Relaxed structures from a DFT study of the reaction CH3CH(CH3)OH* → CH3C(CH3)OH* + H* on Ir(111) precovered with 7.8 Cl per nm²

They can include metastable forms and reference structures, such as a clean host or a free molecule. Learned potentials proposed many of the starting structures, and made any amorphous part.

A slab (Cl8Ir96), relaxed in rev-vdW-DF2 with the first 64 atoms held:
104
Lattice="10.9144 0 0 -5.4572 9.4522 0 0 0 30" pbc="T T F"
Ir 1.364 0.788 6
Ir 4.093 0.788 6
Ir 6.822 0.788 6
Ir 9.55 0.788 6
Ir 0 3.151 6
Ir 2.729 3.151 6
Ir 5.457 3.151 6
Ir 8.186 3.151 6
Ir -1.364 5.514 6
Ir 1.364 5.514 6
Ir 4.093 5.514 6
Ir 6.822 5.514 6
Ir -2.729 7.877 6
Ir 0 7.877 6
Ir 2.729 7.877 6
Ir 5.457 7.877 6
Ir 0 0 8.228
Ir 2.729 0 8.228
Ir 5.457 0 8.228
Ir 8.186 0 8.228
Ir -1.364 2.363 8.228
Ir 1.364 2.363 8.228
Ir 4.093 2.363 8.228
Ir 6.822 2.363 8.228
Ir -2.729 4.726 8.228
Ir 0 4.726 8.228
Ir 2.729 4.726 8.228
Ir 5.457 4.726 8.228
Ir -4.093 7.089 8.228
Ir -1.364 7.089 8.228
Ir 1.364 7.089 8.228
Ir 4.093 7.089 8.228
Ir 0 1.575 10.456
Ir 2.729 1.575 10.456
Ir 5.457 1.575 10.456
Ir 8.186 1.575 10.456
Ir -1.364 3.938 10.456
Ir 1.364 3.938 10.456
Ir 4.093 3.938 10.456
Ir 6.822 3.938 10.456
Ir -2.729 6.301 10.456
Ir 0 6.301 10.456
Ir 2.729 6.301 10.456
Ir 5.457 6.301 10.456
Ir -4.093 8.665 10.456
Ir -1.364 8.665 10.456
Ir 1.364 8.665 10.456
Ir 4.093 8.665 10.456
Ir 1.364 0.788 12.684
Ir 4.093 0.788 12.684
Ir 6.822 0.788 12.684
Ir 9.55 0.788 12.684
Ir 0 3.151 12.684
Ir 2.729 3.151 12.684
Ir 5.457 3.151 12.684
Ir 8.186 3.151 12.684
Ir -1.364 5.514 12.684
Ir 1.364 5.514 12.684
Ir 4.093 5.514 12.684
Ir 6.822 5.514 12.684
Ir -2.729 7.877 12.684
Ir 0 7.877 12.684
Ir 2.729 7.877 12.684
Ir 5.457 7.877 12.684
Ir 0.006 0.013 14.911
Ir 1.387 2.349 14.906
Ir 4.104 2.341 14.949
Ir 9.54 2.349 14.903
Ir 6.826 2.365 14.885
Ir -2.711 4.717 14.939
Ir 0.008 4.736 14.905
Ir 2.724 4.705 14.947
Ir 5.459 4.727 14.858
Ir -4.087 7.084 14.925
Ir -1.376 7.082 14.896
Ir 1.382 7.08 14.89
Ir 4.099 7.077 14.923
Ir 0.004 9.447 14.883
Ir 2.737 9.428 14.945
Ir -2.724 9.434 14.96
Ir 5.462 6.26 17.045
Ir -0.003 1.564 17.057
Ir 5.491 1.572 17.09
Ir 8.188 1.575 17.106
Ir -1.374 3.938 17.075
Ir 1.39 3.94 17.081
Ir 4.105 3.921 17.082
Ir 6.83 3.943 17.052
Ir 0.007 6.269 17.057
Ir 2.74 6.282 17.148
Ir 1.403 8.632 17.05
Ir -4.094 8.67 17.108
Ir -1.378 8.66 17.075
Ir 4.109 8.672 17.112
Ir 2.757 1.556 17.154
Ir -2.72 6.287 17.153
Cl -0.031 3.174 19.004
Cl 5.434 4.608 19.021
Cl -0.016 7.878 18.954
Cl 5.454 8.557 19.139
Cl 6.899 1.507 19.157
Cl 2.905 1.507 19.466
Cl -2.694 6.202 19.474
Cl 2.678 6.213 19.47
